Simulation summary

crystal  case  method  remark  result
α-cristobalite SiO$_{2}$(101) with 4.9 single Si-OH groups per nm²  reaction O-Zr(NMe2)3* + H → O-Zr(NMe2)2* + HNMe2 (ligand's removal by a hydrogen atom; following O-H* + Zr(NMe2)4 → O-Zr(NMe2)3* + HNMe2; the grafted Zr is bonded to one O and one OH of the surface), 1.63 nm² surface cell  HSE06-D3(BJ)//r²SCAN+rVV10  not checked against measurements; a lower path may exist; an electron probably moves on adsorption; the surface has already gained unpaired spins  activation energy with respect to the adsorbed reactant 0.19 eV
Si(100)-(2×1) with Cl-Si-Si-Cl surface dimers (one Cl per dimer atom)  reaction Mo(CO)6 → Mo(CO)5* + CO, 1.18 nm² supercell  r²SCAN+rVV10  this method missed its lab check on barriers  energy barrier with respect to the adsorbed state 1.55 eV; saddle-point energy relative to the isolated reactants 1.21 eV